DFT results

SCAN run on Pb₃ZnS₄ in Pm-3m, #221 (remark: doubtful: it includes the strain energy of another functional's geometry) finished: ΔH_mix relative to PbS (Fm-3m) and ZnS (Fm-3m) = 154.4 meV per atom